Si (Fd-3m), ordered alloy with C substituting for 1 of 8 Si atoms, neutral Si7C supercell, space group P-43m, (111)[11-2] shear, all other stress components relaxed by r2SCAN → length of the most stretched Si–Si bond at 0% shear strain 2.323 Å, length of the most stretched Si–Si bond at 1.4% shear strain 2.326 Å, length of the most stretched Si–Si bond at 3.5% shear strain 2.331 Å, length of the most stretched Si–Si bond at 7% shear strain 2.342 Å, length of the most stretched Si–Si bond at 10.5% shear strain 2.355 Å, length of the most stretched Si–Si bond at 14% shear strain 2.371 Å
tetragonal WSi2 (tungsten silicide) (I4/mmm), C11b structure, equibiaxial tension in the (001) plane, out-of-plane stress relaxed by r2SCAN → Si–Si distance for the most elongated neighbor pair under 0% biaxial strain 2.628 Å, Si–Si distance for the most elongated neighbor pair under 0.8% biaxial strain 2.644 Å, Si–Si distance for the most elongated neighbor pair under 2% biaxial strain 2.667 Å, Si–Si distance for the most elongated neighbor pair under 4% biaxial strain 2.706 Å, Si–Si distance for the most elongated neighbor pair under 6% biaxial strain 2.745 Å, Si–Si distance for the most elongated neighbor pair under 8% biaxial strain 2.784 Å
cubic CoSi2 (cobalt silicide) (Fm-3m), fluorite-type structure, under a constant hydrostatic pressure of 4 GPa, in shear on (001) along [110], other stresses relaxed, stress and strain counted from the hydrostatic state by r2SCAN (remark: the structure may change to another form before the highest stress; past the first instability in r2SCAN) → length of the most stretched Si–Si bond at 28% shear strain 2.991 Å, length of the most stretched Si–Si bond at 31.5% shear strain 3.012 Å, length of the most stretched Si–Si bond at 35% shear strain 3.030 Å, length of the most stretched Si–Si bond at 38.5% shear strain 3.044 Å, length of the most stretched Si–Si bond at 42% shear strain 3.056 Å
tetragonal MoSi2 (molybdenum silicide) (I4/mmm), C11b, tension ∥ [100] plus a constant hydrostatic stress σh = 2 GPa (tensile), other σij relaxed, σ and ε referenced to the state under σh alone by r2SCAN → bond length d of the most stretched Si–Si pair at a tensile strain of 12.5% 2.742 Å
orthorhombic TiSi2 (titanium silicide) (Fddd), C54 phase, b < a < c, uniaxial tension along [110], all other stress components relaxed by r2SCAN → bond length d of the most stretched Si–Si pair at a tensile strain of 0% 2.791 Å, bond length d of the most stretched Si–Si pair at a tensile strain of 1% 2.816 Å, bond length d of the most stretched Si–Si pair at a tensile strain of 2.5% 2.855 Å, bond length d of the most stretched Si–Si pair at a tensile strain of 5% 2.921 Å, bond length d of the most stretched Si–Si pair at a tensile strain of 7.5% 2.990 Å, bond length d of the most stretched Si–Si pair at a tensile strain of 10% 3.059 Å